Calculated properties

AgGaSe2 in P42/m by r2SCAN meta-GGA → highest Γ-point phonon frequency of the simulation cell 285.1 cm-1
ordered Al0.75Ga0.25Sb in No. 215 by r2SCAN meta-GGA → highest Γ-point phonon frequency of the simulation cell 333.1 cm-1, E_mix (ref. GaSb and AlSb, both F-43m) 3.029 meV per atom
lanthanum iron carbide (LaFeC) in No. 129 by PET-OMat-S (machine-learned potential) → highest Γ-point phonon frequency of the simulation cell 542.2 cm-1
ordered Sr2Sb0.5As0.5 in No. 63 by DFT-LDA → highest Γ-point phonon frequency of the simulation cell 169.6 cm-1
Pt5Sn intermetallic in No. 2 by PET-OMAD-S (machine-learned potential) → highest Γ-point phonon frequency of the simulation cell 180.8 cm-1
Zn3SO2 in No. 6 by r2SCAN meta-GGA → highest Γ-point phonon frequency of the simulation cell 535.9 cm-1, E_mix (ref. ZnO and ZnS, both R3m) 103.6 meV per atom
HfZrNiGa3 intermetallic in No. 160 by SevenNet-0 (machine-learned potential) → highest Γ-point phonon frequency of the simulation cell 284.6 cm-1, E_mix (ref. Hf2NiGa3 and Zr2NiGa3, both R-3m) 0.657 meV per atom
strontium copper oxide (SrCu2O2) in No. 141 by DFT (PBEsol) → highest Γ-point phonon frequency of the simulation cell 611.8 cm-1
SiGeO4 in C2/c by r2SCAN meta-GGA → highest Γ-point phonon frequency of the simulation cell 1137 cm-1, E_mix (ref. SiO2 and GeO2, both C2/c) 12.54 meV per atom
Cs2Mg2Au2Se3S in No. 8 by r2SCAN meta-GGA → highest Γ-point phonon frequency of the simulation cell 351.0 cm-1, E_mix (ref. CsMgAuS2 and CsMgAuSe2, both Cmme) 1.420 meV per atom
Rb2NbSeBr3Cl2 in Fmm2 by DFT (PBEsol) → highest Γ-point phonon frequency of the simulation cell 336.4 cm-1, E_mix (ref. Rb2NbSeCl5 and Rb2NbSeBr5, both I4mm) -1.418 meV per atom
Ca3GeO in No. 74 by DFT (PBEsol) → highest Γ-point phonon frequency of the simulation cell 380.6 cm-1
WC-type ZrSe in No. 187 by DFT-LDA → highest Γ-point phonon frequency of the simulation cell 260.3 cm-1
gallium aluminum telluride (GaAlTe3) in No. 9 by HSE06 hybrid DFT → highest Γ-point phonon frequency of the simulation cell 354.8 cm-1
Ge2Sn2S3Se in No. 6 by SOGGA → highest Γ-point phonon frequency of the simulation cell 228.1 cm-1
Be5ZnO6 in P31m by DFT (PBEsol) → highest Γ-point phonon frequency of the simulation cell 825.2 cm-1, E_mix (ref. BeO and ZnO, both P63mc) 35.91 meV per atom
zirconium vanadium bromide (ZrVBr6) in No. 162, at 1.5 GPa by r²SCAN+D3(BJ) → highest Γ-point phonon frequency of the simulation cell 284.8 cm-1, maximum local spin moment 2.484 μ_B
TiSnO4 in I-4m2 by DFT (PBEsol) → highest Γ-point phonon frequency of the simulation cell 787.3 cm-1, E_mix (ref. TiO2 and SnO2, both I41/amd) 39.84 meV per atom
ZnGaAlS2O2 in No. 5 by HSE06 hybrid DFT → highest Γ-point phonon frequency of the simulation cell 708.6 cm-1, E_mix (ref. ZnGaAlS4 and ZnGaAlO4, both I-4) 75.91 meV per atom
CaMgW2O8 in I-4 by DFT-LDA → highest Γ-point phonon frequency of the simulation cell 908.9 cm-1
CdZn5STe2Se3 in No. 8 by HSE06 hybrid DFT → highest Γ-point phonon frequency of the simulation cell 294.8 cm-1, E_mix (ref. CdZn5SSe5 and CdZn5STe5, both Cm) 12.05 meV per atom
SiO2 in No. 40 by rigid-ion Morse (force field) (remark: doubtful) → highest Γ-point phonon frequency of the simulation cell 1134 cm-1
Hg3Sb2BrCl in No. 1 by DFT-LDA → highest Γ-point phonon frequency of the simulation cell 262.5 cm-1
PoSe2 in No. 12 by vdW-DF2 → highest Γ-point phonon frequency of the simulation cell 170.0 cm-1
RhPS in P213 by DFT (PBEsol) → highest Γ-point phonon frequency of the simulation cell 459.8 cm-1
LuScV2O8 in I-4 by HSE06 hybrid DFT → highest Γ-point phonon frequency of the simulation cell 870.4 cm-1, E_mix (ref. LuVO4 and ScVO4, both I41/a) 7.268 meV per atom
indium selenide (InSe) in No. 12 by rVV10 → highest Γ-point phonon frequency of the simulation cell 213.7 cm-1
nickel telluride (NiTe5) in No. 10 by PET-OMat-S (machine-learned potential) → highest Γ-point phonon frequency of the simulation cell 216.9 cm-1
MgSn2GeO4 in No. 107 by r²SCAN+rVV10 → highest Γ-point phonon frequency of the simulation cell 591.5 cm-1
thallium cadmium indium iodide (TlCdInI6) in No. 149 by HSE06 hybrid DFT → highest Γ-point phonon frequency of the simulation cell 139.3 cm-1
Ga4P3N in No. 221 by MACE-MPA-0 (machine-learned potential) → highest Γ-point phonon frequency of the simulation cell 231.1 cm-1
ordered ZnS0.5Se0.5 in No. 5 by DFT (PBEsol) → highest Γ-point phonon frequency of the simulation cell 309.4 cm-1